First-principles data

Calculations on an O atom (bonded to 2 In and 1 Ga at 1.79 to 2.12 Å) in InGaZnO₄ in a low-density amorphous state at 5.24 g/cm³ (sample 3, generated by quenching, no defect introduced) with LAK on r²SCAN geometries (remark: such values missed their lab check; a learned potential made the glass) yield a quadrupole coupling C_Q of ¹⁷O of 4.62 MHz.
With LAK on r²SCAN geometries, we obtain for an O atom (bonded to 2 In and 1 Zn at 1.94 to 2.14 Å) in amorphous 10:1:1 indium-gallium-zinc oxide (sample 4, generated by quenching, no defect introduced) (remark: such values missed their lab check; a learned potential made the glass) a quadrupole coupling C_Q of ¹⁷O of 3.68 MHz.
With LAK on r²SCAN geometries, we obtain for an O atom (bonded to 2 Ga and 1 Zn; 2.66 Å from the defect) at an O vacancy holding one H (charge -1; as H on metal; the missing O was bonded to 1 In, 1 Ga and 1 Zn; nearest metals Ga at 2.0 Å, In at 2.1 Å, Zn at 2.4 Å, In at 3.2 Å and Zn at 3.5 Å) in amorphous 1:1:4 indium-gallium-zinc oxide (remark: such values missed their lab check; a learned potential made the glass; it may ionize in a larger cell; metals trap two of the electrons, and in HSE06 such forms are almost never as stable as charge +1) a quadrupole coupling C_Q of ¹⁷O of -3.66 MHz.
Calculations on an O atom (bonded to 1 In and 2 Ga; 2.96 Å from the defect) at interstitial H (charge -1; as H on metal; nearest metals Ga at 1.7 Å, In at 2.0 Å, Ga at 2.7 Å, In at 3.3 Å and In at 3.3 Å) in a-In-Ga-O (cation ratio In:Ga = 1:1) with LAK on r²SCAN geometries (remark: such values missed their lab check; a learned potential made the glass; usually not the lowest form at this charge) yield a quadrupole coupling C_Q of ¹⁷O of 4.94 MHz.